DFT results

c-Si, carbon–iron complex (C_Si–Fe_i), total magnetic moment 3 μB for q = +1 and 2 μB for q = 0, metastable configuration at q = +1 by DD-r2SCAN (remark: the pair isn't bound at some charges; from an extrapolated curve; such barriers missed their lab check, and real ones can be far lower) => classical barrier to electron trapping by the defect in charge state +1, from configuration-coordinate curves 0.97 eV, classical thermal barrier for hole capture from the 1D configuration-coordinate model, starting charge state 0 0.48 eV
Mo/Si-terminated tetragonal MoSi2(110) surface with subsurface interstitial O, most stable subsurface site within 2.15 Å of the surface, 1.9 O per nm² by rev-vdW-DF2 (remark: a host atom moved far off its site) => maximum host-atom displacement 1.40 Å, lattice distortion energy of the host 1.62 eV
Rh (Fm-3m), cleavage through a sheet of interstitial H in the (111) plane, 31.98 H per nm² or 2 per primitive cell of the plane, neutral cell, cut between atomic planes 2.19 Å apart by DFT (r2SCAN) (remark: the guests' form in the crystal is probably only metastable) => ideal work of separation (rigid, fully separated) 2.690 J m-2
individual Ni adatom at the Ru(0001) B-step with triangular microfacets by r2SCAN+rVV10 (remark: the program warned about an electronic state; the slab's magnetism may be an artefact) => E_step − E_terrace (adatom at the lower step edge) -0.568 eV
gas-phase ligand exchange between SiH2(OCH3)2 and BH3 to form SiH3OCH3 and BH2OCH3 by ωB97M-V//ωB97X-D3(BJ) (remark: not checked against measurements) => ΔH_rxn at 298 K -41.6 kJ mol⁻¹, ΔG of reaction at 100 °C and 1 bar -48.5 kJ mol⁻¹, ΔG of reaction at 200 °C and 1 bar -50.9 kJ mol⁻¹, ΔG of reaction at 300 °C and 1 bar -53.4 kJ mol⁻¹, ΔG of reaction at 400 °C and 1 bar -55.9 kJ mol⁻¹
Ge(100)-(2×1), with one H on each dimer atom, etch step F2(g) → F (on a further Ge and a further Ge) + F (on the site's neighbour Ge), with the surface's Ge-Ge parted (the first reaction of F2 near the Ge-Ge back bond of (*Ge)2(*GeH)GeF), 1.28 nm² cell by r2SCAN+rVV10 (remark: this method missed its lab check on barriers; another bond may react more easily; no saddle was found) => reaction barrier relative to the initial structure of the pathway 0.00 eV
α-cristobalite SiO2(101) with 4.9 single silanols per nm², C atom (in C4H10GaO3; bonded to 2 H, C and Ga; one of 2 alike) of the adsorbed product of the step O-GaEt2* + O3 → O-GaEt(CH2CH2-OOOH)* (earlier: GaEt3 binds at O-H and loses Et as C2H6), coverage 0.61 per nm² by PBEsol ΔSCF on r2SCAN+rVV10 geometries (remark: not checked against measurements; the product may have lower forms) => C 1s BE shift from C bonded to 2 H, C and Ga in gaseous GaEt3 -0.14 eV
oxidation of the Si–Ge bond in SiH(GeH3)2-GeH3 (a cluster model of SiGe) by aqueous H2O2 in the presence of HF, 1 mol dm⁻³ preassociated etchant, 3 further water molecules treated explicitly, oxidation in more than one elementary step by LC-ωPBE-D3(BJ)/SMD//B3LYP-D4 (remark: this method missed its lab check) => free energy of the pre-reaction complex with respect to the isolated reactants at 25 °C 20.2 kJ mol⁻¹, free energy of activation from the separated reactants to the first transition state at 25 °C (Si–O bond formation with 2 hydrogen transfers) 135.8 kJ mol⁻¹, ΔG(INT) vs. separated reactants (adduct, 25 °C) 135.4 kJ mol⁻¹, free energy of the second TS referenced to infinitely separated reactants (Ge–O forms, Si–Ge breaks, O–O breaks, 2 H transfers) at 25 °C 159.1 kJ mol⁻¹, ΔG of the product complex vs. separated reactants (25 °C) -393.1 kJ mol⁻¹